1. niobium boride (NbB2) (P6/mmm), vacancy-assisted Cr migration, on the Nb sublattice, in a pair with one Nb vacancy: DFT (r2SCAN) Bader charge on Cr at the saddle point 0.88 e, transition-state chromium magnetic moment 1.97 μB, relaxation volume at the saddle point -0.5 Å^3, shortest Cr–B separation in the transition-state geometry 2.20 Å, shortest Cr–Nb separation in the transition-state geometry 2.50 Å
2. Ti2CN (I41/amd), Cr on the Ti site, atomically ordered alloy: DFT (r2SCAN) partial charge on chromium from Bader analysis 1.46 e, Cr site moment, m(Cr) 2.24 μB, relaxation volume -1.5 Å^3, nearest Cr–C separation 2.10 Å, nearest Cr–N separation 2.12 Å